According to r²SCAN, Al1 Ni1 Ru1 Ti1 (space group P4mm) has a cell volume per atom of 13.3 Å³ per atom.